crystal  symmetry  case  theory  result
GaBN$_{2}$  I$\bar{4}$2d  -  DFT-r2SCAN  atomic volume 8.3 A^3/atom
Li$_{3}$FeN$_{2}$  Ibam  -  DFT (LDA)  formation energy per atom -0.67 eV atom⁻¹
Ga$_{2}$GeSi$_{2}$Te$_{3}$  R3m  -  optB86b-vdW  formation energy per atom -0.15 eV atom⁻¹
CoMoSe$_{4}$  Cm  -  r2SCAN+rVV10  magnetic moment 0.00 Bohr magnetons per atom
rock-salt ThN  Fm-3m  (311) surface  DFT (LDA)  surface energy γ 1.81 J m-2
ordered In$_{0.5}$Ga$_{2.5}$N$_{2}$  P3m1  -  DFT-r2SCAN  atomic volume 13.7 A^3/atom
2H-MoSe2  P63/mmc  -  r2SCAN+rVV10  atomic volume 20.6 A^3/atom
Sr$_{3}$AsN  Pnma  -  DFT-HSE06  calculated minimum direct band gap 1.56 eV